Calculated properties

B on Ga's site next to Li on Ga's site in wurtzite GaN in P63mc (charge -1, spin 1/2, about C1 symmetry, nucleus: Ga with 4 N at 1.93 to 2.00 Å, 4.38 Å from the atom with the most spin) was studied in r2SCAN on HSE06 geometries, where its e²qQ/h for ⁶⁹Ga equals 9.21 MHz and its Voronoi spin population of the atom equals 0.012 electrons.